First-principles data

The (11-20) surface of CsScS2 (P63/mmc) (5.7 Å film) was studied in PBEsol, where its ionization potential (IP) equals 3.9 eV.

Within r2SCAN, a (100) slab of orthorhombic AuNaO2 (Cmcm, orthorhombic) (9.0 Å film) is found to have an ionization potential (IP) of 4.8 eV.